At the DFT (r2SCAN) level, amorphous Al51Ge28Zr21 oxide (remark: a learned potential made the glass) shows a low-frequency dielectric constant of 10.674.
According to DFT (r2SCAN), amorphous Hf55Nb45 oxide (remark: a learned potential made the glass) has a low-frequency dielectric constant of 22.129.
At the DFT (r2SCAN) level, amorphous La70Al23Hf7 oxynitride with 17% N (remark: a learned potential made the glass) shows a low-frequency dielectric constant of 24.309.
According to DFT (r2SCAN), a-Al$_{0.8}$Zr$_{0.2}$O$_{1.24}$N$_{0.24}$ (remark: a learned potential made the glass) has a low-frequency dielectric constant of 11.735.
At the DFT (r2SCAN) level, a-ZrO$_{2}$–La$_{2}$O$_{3}$ (70.1 mol% ZrO$_{2}$, 29.9 mol% La$_{2}$O$_{3}$) (remark: a learned potential made the glass) shows a low-frequency dielectric constant of 24.792.
At the DFT (r2SCAN) level, a-Si$_{39}$Te$_{11}$Se$_{50}$ (at.%) (remark: a learned potential made the glass) shows a low-frequency dielectric constant of 7.253.
At the DFT (r2SCAN) level, amorphous Ge28As27Se25Te20 (remark: a learned potential made the glass) shows a low-frequency dielectric constant of 16.577.
According to DFT (r2SCAN), a-Al$_{2}$O$_{3}$–SiO$_{2}$–ZrO$_{2}$ (49.3 mol% Al$_{2}$O$_{3}$, 29.9 mol% SiO$_{2}$, 20.9 mol% ZrO$_{2}$) (remark: a learned potential made the glass) has a low-frequency dielectric constant of 9.274.
According to DFT (r2SCAN), a-SnO$_{2}$-HfO$_{2}$ (molar ratio 80:20) (remark: a learned potential made the glass) has a low-frequency dielectric constant of 14.995.
At the DFT (r2SCAN) level, amorphous Sn59Hf29In12 oxide (remark: a learned potential made the glass) shows a low-frequency dielectric constant of 16.436.
According to DFT (r2SCAN), a-TiO$_{2}$–SiO$_{2}$–Nb$_{2}$O$_{5}$ (52.8 mol% TiO$_{2}$, 34.8 mol% SiO$_{2}$, 12.4 mol% Nb$_{2}$O$_{5}$) (remark: a learned potential made the glass) has a low-frequency dielectric constant of 14.933.
At the DFT (r2SCAN) level, a-Ge$_{20}$Sb$_{38}$Te$_{23}$Se$_{19}$ (at.%) (remark: a learned potential made the glass) shows a low-frequency dielectric constant of 32.153.
According to DFT (r2SCAN), a-In$_{2}$O$_{3}$–ZrO$_{2}$–Ga$_{2}$O$_{3}$ (72.3 mol% In$_{2}$O$_{3}$, 21.4 mol% ZrO$_{2}$, 6.2 mol% Ga$_{2}$O$_{3}$) (remark: a learned potential made the glass) has a low-frequency dielectric constant of 18.898.
According to DFT (r2SCAN), a-In$_{2}$O$_{3}$-ZnO (molar ratio 35.1:64.9) (remark: a learned potential made the glass) has a low-frequency dielectric constant of 14.797.
According to DFT (r2SCAN), a-In$_{2}$O$_{3}$–ZnO–Al$_{2}$O$_{3}$–Ga$_{2}$O$_{3}$ (50 mol% In$_{2}$O$_{3}$, 38.7 mol% ZnO, 7.3 mol% Al$_{2}$O$_{3}$, 4 mol% Ga$_{2}$O$_{3}$) (remark: a learned potential made the glass) has a low-frequency dielectric constant of 14.716.
According to DFT (r2SCAN), a-Y$_{2}$O$_{3}$–HfO$_{2}$–ZrO$_{2}$ (30.7 mol% Y$_{2}$O$_{3}$, 35.3 mol% HfO$_{2}$, 34 mol% ZrO$_{2}$) (remark: a learned potential made the glass) has a low-frequency dielectric constant of 19.348.
According to DFT (r2SCAN), a-ZrO$_{2}$–HfO$_{2}$–La$_{2}$O$_{3}$ (62.5 mol% ZrO$_{2}$, 33.3 mol% HfO$_{2}$, 4.2 mol% La$_{2}$O$_{3}$) (remark: a learned potential made the glass) has a low-frequency dielectric constant of 22.110.
At the DFT (r2SCAN) level, a-Hf$_{0.71}$La$_{0.23}$Al$_{0.06}$O$_{1.01}$N$_{0.57}$ (remark: a learned potential made the glass) shows a low-frequency dielectric constant of 22.686.
According to DFT (r2SCAN), amorphous Si95Ba5 oxynitride with 19% N (remark: a learned potential made the glass) has a low-frequency dielectric constant of 5.155.
At the DFT (r2SCAN) level, a-HfO$_{2}$–Al$_{2}$O$_{3}$ (71.8 mol% HfO$_{2}$, 28.2 mol% Al$_{2}$O$_{3}$) (remark: a learned potential made the glass) shows a low-frequency dielectric constant of 15.357.
According to DFT (r2SCAN), amorphous Al72Si28 oxide (remark: a learned potential made the glass) has a low-frequency dielectric constant of 6.936.
At the DFT (r2SCAN) level, a-SiO$_{2}$–SrO–Na$_{2}$O (61.5 mol% SiO$_{2}$, 26.8 mol% SrO, 11.7 mol% Na$_{2}$O) (remark: a learned potential made the glass) shows a low-frequency dielectric constant of 6.692.
At the DFT (r2SCAN) level, amorphous Ge40Ti27Ga25Ta8 oxide (remark: a learned potential made the glass) shows a low-frequency dielectric constant of 12.422.
At the r2SCAN+rVV10 level, a-As$_{7}$Te$_{20}$S$_{73}$ (at.%) (remark: a learned potential made the glass) shows an ε$_{s}$ of 12.1.
At the DFT (r2SCAN) level, a-SnO$_{2}$–In$_{2}$O$_{3}$–GeO$_{2}$ (59.3 mol% SnO$_{2}$, 23.5 mol% In$_{2}$O$_{3}$, 17.3 mol% GeO$_{2}$) (remark: a learned potential made the glass) shows a low-frequency dielectric constant of 14.429.
At the DFT (r2SCAN) level, amorphous Sn53Zn39In8 oxide (remark: a learned potential made the glass) shows a low-frequency dielectric constant of 14.688.
According to DFT (r2SCAN), amorphous Al44Hf25Y17Ti14 oxide (remark: a learned potential made the glass) has a low-frequency dielectric constant of 14.736.
According to DFT (r2SCAN), a-Ta$_{2}$O$_{5}$-Nb$_{2}$O$_{5}$ (molar ratio 51:49) (remark: a learned potential made the glass) has a low-frequency dielectric constant of 21.874.
At the DFT (r2SCAN) level, a-Si$_{0.73}$La$_{0.27}$O$_{0.37}$N (remark: a learned potential made the glass) shows a low-frequency dielectric constant of 13.291.
At the DFT (r2SCAN) level, a-Si$_{0.41}$Ca$_{0.3}$Al$_{0.29}$O$_{0.96}$N$_{0.39}$ (remark: a learned potential made the glass) shows a low-frequency dielectric constant of 10.023.
At the DFT (r2SCAN) level, a-ZrO$_{2}$–HfO$_{2}$–Nb$_{2}$O$_{5}$ (56.2 mol% ZrO$_{2}$, 31.5 mol% HfO$_{2}$, 12.4 mol% Nb$_{2}$O$_{5}$) (remark: a learned potential made the glass) shows a low-frequency dielectric constant of 23.425.
At the DFT (r2SCAN) level, a-Ge$_{27}$As$_{6}$Te$_{27}$Se$_{40}$ (at.%) (remark: a learned potential made the glass) shows a low-frequency dielectric constant of 13.103.